DFT results

- TiMo2WSe8 (space group P3m1): HSE06+D3(BJ) average DOS within approximately ±0.4 eV of the Fermi level 0.084 states/eV per atom
- ZnCu2Pd6 (space group Fmmm): PBEsol+DMFT largest lasting magnetic moment of any d shell in the paramagnetic regime 0.039 Bohr magnetons, maximum equal-time d-shell moment 0.598 Bohr magnetons, mass enhancement m*/m 1.048
- Ba2TlPCl2 (space group P-6m2), +1.5% biaxial strain in the (0001) plane: r²SCAN computed band-gap energy 0.69 eV
- Pd4La2As3Sb (space group P-4m2): DFT-LDA (remark: doubtful: it includes the strain energy of another functional's geometry) ΔH_f -0.92 eV/atom
- RbNaRhF6 (space group P312): GGA-PBEsol ΔH_f -2.18 eV/atom
- TaZnGa2 (space group P4/mmm), on the lattice of TaZnAl2: DFT-LDA average DOS within approximately ±0.2 eV of the Fermi level 0.506 states/eV per atom
- MgPt3 (space group I4/mmm): EAM (force field) G_H 45.13 GPa, E_VRH 126.8 GPa, C11 256.1 GPa, C12 209.4 GPa, C13 200.7 GPa, C33 259.9 GPa
- Be3Mg3Se5Te (space group P3m1): PET-OMat-S+D3(BJ) (machine-learned potential) C44 16.00 GPa, ν_VRH 0.320, isotropic aggregate V_P 4.747 km/s, v_t (polycrystal) 2.443 km/s, elastic-constant Debye temperature T_D 290.7 K